Crystal; Symmetry; Method; K0 [GPa]
Tc-Pt compound TcPt3; Pm-3m; DFT-r2SCAN; 255